Simulation summary

* WHf3S4Se4 (R3m): r2SCAN meta-GGA crystallographic density Dx 6.984 g/cm^3, average nearest-neighbour interatomic distance 2.523 angstrom, a-axis lattice constant 7.436 angstrom, cell parameter along the c axis 17.33 angstrom, ⟨d⟩ from the Hf site to its 6 NNs 2.596 angstrom
* TaMoCo (I4mm): DFT (PBEsol) crystallographic density Dx 12.78 g/cm^3, average nearest-neighbour interatomic distance 2.633 angstrom, a-axis lattice constant 3.146 angstrom, cell parameter along the c axis 8.813 angstrom, ⟨d⟩ from the Ta site to its 11 NNs 2.769 angstrom
* cubic K2SiF6 (Fm-3m): DFT (PBEsol) crystallographic density Dx 2.782 g/cm^3, average nearest-neighbour interatomic distance 1.967 angstrom, a-axis lattice constant 8.071 angstrom, ⟨d⟩ from the K site to its 12 NNs 2.870 angstrom [experimental value: density = 2.668 g/cm³ (hieratite, calculated from unit cell, X-ray), a = 8.19 Å (J1_1 (K2PtCl6 type), diffraction)]
* HgSnSeTe (Amm2): r²SCAN+rVV10 crystallographic density Dx 7.695 g/cm^3, average nearest-neighbour interatomic distance 2.807 angstrom, a-axis lattice constant 4.169 angstrom, unit cell dimension b 4.083 angstrom, cell parameter along the c axis 13.34 angstrom, ⟨d⟩ from the Hg site to its 5 NNs 3.043 angstrom
* Na6O2ClBr (Cmmm): DFT (PBEsol) crystallographic density Dx 2.573 g/cm^3, average nearest-neighbour interatomic distance 2.437 angstrom, a-axis lattice constant 9.027 angstrom, unit cell dimension b 9.035 angstrom, cell parameter along the c axis 4.516 angstrom, ⟨d⟩ from the Na site to its 2 NNs 2.258 angstrom
* YZr4Mn5 (P4/mmm): DFT (PBEsol) crystallographic density Dx 7.390 g/cm^3, average nearest-neighbour interatomic distance 2.736 angstrom, a-axis lattice constant 3.191 angstrom, cell parameter along the c axis 16.08 angstrom, mean first-shell distance at the Zr site 2.848 angstrom
* Zn3SSe2 (P3m1): r2SCAN meta-GGA crystallographic density Dx 4.933 g/cm^3, average nearest-neighbour interatomic distance 2.396 angstrom, a-axis lattice constant 3.934 angstrom, cell parameter along the c axis 19.39 angstrom, ⟨d⟩ from the Zn site to its 4 NNs 2.415 angstrom
* Cu2Ga2SiGeSe8 (C2): r2SCAN meta-GGA crystallographic density Dx 5.034 g/cm^3, average nearest-neighbour interatomic distance 2.361 angstrom, a-axis lattice constant 7.945 angstrom, unit cell dimension b 10.44 angstrom, cell parameter along the c axis 7.944 angstrom, conventional unit-cell parameter β 90.00 °
* intermetallic MnGa4 (Im-3m), (110)-plane biaxial strain: +1%: DFT (PBEsol) (remark: not the ground state) crystallographic density Dx 6.528 g/cm^3, average nearest-neighbour interatomic distance 2.396 angstrom, minimum first-shell distance around Mn 2.386 angstrom, distance from Mn to its farthest first-shell neighbor 2.410 angstrom, out-of-plane strain ε⊥ for the (110) orientation -0.559 %
* cadmium iridium fluoride CdIrF6 (R-3): r2SCAN meta-GGA crystallographic density Dx 6.223 g/cm^3, average nearest-neighbour interatomic distance 1.979 angstrom, a-axis lattice constant 5.143 angstrom, cell parameter along the c axis 14.63 angstrom, ⟨d⟩ from the Cd site to its 6 NNs 2.233 angstrom
* manganese lanthanum carbide MnLa2C2 (I4/mmm): DFT (PBEsol) crystallographic density Dx 6.408 g/cm^3, average nearest-neighbour interatomic distance 2.151 angstrom, a-axis lattice constant 3.854 angstrom, cell parameter along the c axis 12.45 angstrom, ⟨d⟩ from the Mn site to its 2 NNs 1.807 angstrom
* Ba2Au2AsSb (P-6m2): DFT (PBEsol) (remark: doubtful) crystallographic density Dx 8.428 g/cm^3
* intermetallic Hf2ZrScNb4 (Cmm2), ordered Cmm2 structure with 67% unlike-atom pairs: r2SCAN meta-GGA crystallographic density Dx 8.801 g/cm^3, average nearest-neighbour interatomic distance 2.794 angstrom, a-axis lattice constant 5.013 angstrom, unit cell dimension b 10.11 angstrom, cell parameter along the c axis 19.32 angstrom
* Ti2Nb2CrN5 (R-3m), R-3m order with 14% unlike pairs: DFT (PBEsol) crystallographic density Dx 6.982 g/cm^3, average nearest-neighbour interatomic distance 2.108 angstrom, a-axis lattice constant 3.009 angstrom, cell parameter along the c axis 73.44 angstrom
* Na6PO5Br (F-43m): DFT (PBEsol) crystallographic density Dx 2.622 g/cm^3, average nearest-neighbour interatomic distance 2.051 angstrom, a-axis lattice constant 9.409 angstrom, ⟨d⟩ from the Na site to its 3 NNs 2.271 angstrom
* Sn4AlC2Se (P-6m2): r2SCAN meta-GGA crystallographic density Dx 6.699 g/cm^3, average nearest-neighbour interatomic distance 2.565 angstrom, a-axis lattice constant 3.567 angstrom, cell parameter along the c axis 13.61 angstrom, ⟨d⟩ from the Sn site to its 3 NNs 2.452 angstrom